Calculated properties

NiPd2CuSn4 (C2/m); r²SCAN; unit-cell parameter a 12.77 Å; cell length b 4.029 Å; unit-cell parameter c 7.036 Å; density ρ 8.885 g/cm³; average nearest-neighbor distance ⟨dNN⟩ 2.606 Å; interaxial angle β in the conventional cell 123.2 deg
Ca2Ti2SnO8 (C2/m, no. 12); r²SCAN; volume per atom 12.9 A^3/atom